First-principles data

ωB97X-D3(BJ) gives the gas-phase reaction Si(CH3)2(N(CH3)2)2 + SiH3NHSiH3 → Si(CH3)2(N(CH3)2)(N(SiH3)2) + HN(CH3)2 (second reactant: a molecular model of an imide bridge; surface modeled: silicon nitride) a reaction entropy at 298 K and 1 bar of -17.4 J/(mol K) and a zero-point contribution to the reaction enthalpy of 5.6 kJ/mol.
ωB97X-D3(BJ) gives the gas-phase oxidative addition CuCl + H2 → CuH2Cl (remark: a species has a lower, rearranged form; a species is a high-lying triplet, not what would really form) a reaction entropy at 298 K and 1 bar of -77.3 J/(mol K) and a zero-point contribution to the reaction enthalpy of -3.7 kJ/mol.
ωB97X-D3(BJ) gives the gas-phase proton-transfer reaction SiCl4 + HCOOH → SiCl3OCHO + HCl a reaction entropy at 298 K and 1 bar of -4.7 J/(mol K) and a zero-point contribution to the reaction enthalpy of -11.1 kJ/mol.
ωB97X-D3(BJ) gives the gas-phase reaction HfCpCl3 + Si(NH2)4 → Hf(NH2)Cl3 + Si(NH2)3(cyclo[CHCHCHCHCH]) (second reactant: a molecular model of an amino group; surface modeled: silicon nitride) a reaction entropy at 298 K and 1 bar of 62.1 J/(mol K) and a zero-point contribution to the reaction enthalpy of -11.4 kJ/mol.